RPBE ΔSCF on r2SCAN+rVV10 geometries predicts that an N atom (in C6H18HfN3; bonded to 2 C and Hf) of the adsorbed product of the step Hf(NMe2)4 → Hf(NMe2)3* + NMe2* on pristine Ir(111) (adsorbed at an areal density of 0.98/nm²) (remark: its lab check passed, but had no case like this; the product may have lower forms; the hole is probably overscreened in this small cell) has a N 1s binding energy (referenced to the Fermi level, calibrated to one measured line) of 398.01 eV.

scalar-relativistic PBE0 gives a free pair of neutral gallium and technetium atoms (zero of energy at infinitely separated atoms, lowest electronic state obtained) (remark: not checked against measurements) a pair interaction energy at an interatomic distance of 1.3 Å of 37.64 eV, a pair interaction energy at an interatomic distance of 1.4 Å of 23.77 eV, a pair interaction energy at an interatomic distance of 1.5 Å of 14.77 eV, a pair interaction energy at an interatomic distance of 1.6 Å of 8.591 eV, a pair interaction energy at an interatomic distance of 1.8 Å of 1.859 eV and a pair interaction energy at an interatomic distance of 2 Å of -0.864 eV.

PBE0-D3(BJ)/SMD//B3LYP-D4 predicts that the acetic acid attack in water that cleaves the Al–O bond of an Al(OH)2(H2O)-OAl(OH)2(H2O) cluster used to model Al2O3 (3 additional explicit H₂O, etchant at 1 mol L⁻¹, path starting with binding of the new group at the metal center) (remark: this method missed its lab check; the metal has fewer neighbors than in many solids, so may react far more easily than its film; the metal may hold too few waters; ωB97M-V's barriers on metals are below measured ones; forms with a further bridge, which can be much lower, were left out) has a Δ‡G at 25 °C (greatest increase from the reactants or any preceding local minimum) of 49.4 kJ/mol and a log10 of the per-bond transition state theory rate in s⁻¹ at 25 °C in 1 M etchant of 4.1.

DFT (PBEsol) gives polar Pca2₁ ZrO2 containing Lu on 6.25% of cation sites together with compensating O-site vacancies on 1.56% of O sites ((111) film with εxx = εyy = -2% in the film plane, one quasirandom Zr30Lu2O63 supercell, monodomain, index 1 for the long axis, index 3 for the polarization direction relative to fluorite) (remark: not checked against measurements) a d33,f (clamped film, out-of-plane) of -3.25 pm/V.

LAK on r2SCAN geometries predicts that an O atom (bonded to 1 In and 3 Ga; 3.09 Å from the defect) at interstitial H (charge -1; as H on metal; nearest metals Ga at 1.6 Å, Zn at 1.8 Å, Zn at 2.9 Å, Ga at 3.1 Å and Zn at 3.5 Å) in amorphous InGaZnO4 (a-InGaZnO4) (remark: such values missed their lab check; a learned potential made the glass; usually not the lowest form at this charge; includes a lasting rearrangement of the glass; the sign means little, as η is near 1) has a ¹⁷O C_Q of -2.54 MHz.

DFT-LDA gives polar orthorhombic (Pca21) ZrO2 ((001)-oriented film under -1% epitaxial (biaxial) strain, coherent polarization switching through the tetragonal phase) (remark: the same calculation in r2SCAN+rVV10 missed its lab check; real films switch at far lower fields) an intrinsic coercive field from max. dE/dP along the path, forward switching of 11.7 MV/cm and a backward-switching intrinsic Ec, from the steepest gradient of the energy–polarization path of 11.0 MV/cm.

HSE06 (relaxed in HSE06) + transition-state theory with r2SCAN prefactors gives vacant O site in amorphous In–Ga–Zn oxide (In:Ga:Zn = 5:1:6) (sample #6, 162 atoms) (remark: a learned potential made the glass; not checked against measurements) a log10 D_eff [cm²/s] (T = 100 °C, EF = CBM, trapping at q = 0) of -13.2, a log10 D_eff [cm²/s] (T = 200 °C, EF = CBM, trapping at q = 0) of -10.7, a log10 D_eff [cm²/s] (T = 300 °C, EF = CBM, trapping at q = 0) of -9.2 and a log10 D_eff [cm²/s] (T = 400 °C, EF = CBM, trapping at q = 0) of -8.1.

TASK on r2SCAN geometries gives SiGe (F-43m) with Ga replacing 1.56% of the Ge atoms (3.7×10²⁰ cm⁻³) (ordered alloy, periodically repeated neutral dopants, lattice constants fixed at the undoped r2SCAN values, no SOC) (remark: not checked against measurements) a VBM energy of the doped crystal relative to the pristine VBM, after alignment at the host cores of 0.070 eV, an unfolded weight at the valence band edge Ev of 97 %, a proportion of the VBM wavefunction residing on Ga of 2.4 %, a CBM shift upon doping, with host-core alignment of 0.030 eV, a CBM spectral weight of 99 % and a Ga-projected weight of the conduction-band edge of 0.5 %.